Computed values

r²SCAN run on ruthenium (Ru) in P6₃/mmc, no. 194, scandium on a ruthenium site at an I1-type (0001) stacking fault finished: Bader charge of Sc at the site nearest the fault plane = 1.51 e, d_NN(Sc), site closest to fault plane = 2.722 Å, Bader charge on Sc in the bulk-like region far from the fault = 1.49 e, nearest-neighbor distance of Sc far from the fault = 2.698 Å, relaxation volume far from the fault = 4.9 Å³